Computed values

According to r2SCAN meta-GGA, BaSrSn6 (space group R-3m) has a DOS(E$_F$) (with SOC) of 0.47 per eV per atom.
At the r2SCAN meta-GGA level, NiPtZn$_3$Sn$_2$ (space group P6$_3$/mmc) shows a DOS(E$_F$) (with SOC) of 0.26 per eV per atom.
According to r2SCAN meta-GGA, Li$_4$Y$_3$ThS$_8$ (space group R-3m) has a DOS(E$_F$) (with SOC) of 0.23 per eV per atom.
According to r2SCAN+rVV10, Tl$_2$GaSnSe$_4$ (space group C2) has a DOS(E$_F$) (with SOC) of 0.18 per eV per atom.
According to r2SCAN meta-GGA, NiPdPtAl (space group Pmmm) has a DOS(E$_F$) (with SOC) of 0.58 per eV per atom.
At the r2SCAN meta-GGA level, Y$_2$NiAu (space group P2$_1$/m) shows a DOS(E$_F$) (with SOC) of 0.61 per eV per atom.
At the r2SCAN meta-GGA level, TaWMn$_4$ (space group F-43m) shows a DOS(E$_F$) (with SOC) of 0.94 per eV per atom and a spin-orbit-corrected cohesive energy E$_{coh}$ of 4.62 eV/atom.
According to r2SCAN meta-GGA, YSbS (space group I4/mmm) has a DOS(E$_F$) (with SOC) of 0.09 per eV per atom.
According to r2SCAN meta-GGA, Y6Rh5Pt (space group Cmmm) has a DOS(E$_F$) (with SOC) of 0.47 per eV per atom and a spin-orbit-corrected cohesive energy E$_{coh}$ of 5.59 eV/atom.
According to r2SCAN meta-GGA, NpFeCoP$_2$ (space group I-4m2) has a DOS(E$_F$) (with SOC) of 0.36 per eV per atom.
According to r2SCAN meta-GGA, Fe$_4$BiAs$_{12}$ (space group Im-3) has a DOS(E$_F$) (with SOC) of 0.27 per eV per atom.
According to r2SCAN meta-GGA, Ca3Au2In9 (space group Immm) has a DOS(E$_F$) (with SOC) of 0.28 per eV per atom.